Computed values

Co4Nb2Si3 in P-3m1, No. 164 was studied in BEEF-vdW, where its density of states within about 0.2 eV of the Fermi level equals 0.854 states/eV per atom.